{"compound": "rhombohedral ordered In0.6Ga0.4P0.8As0.2", "space_group": "R3m, rhombohedral", "system": "(11-20) surface plane, 8.2 Å film", "method": "DFT-PBE", "γ_surf [J/m^2]": 0.50}
{"compound": "6R-CaSi2", "system": "(11-20) surface plane, 3.8 Å film", "method": "DFT-PBEsol", "γ_surf [J/m^2]": 0.95}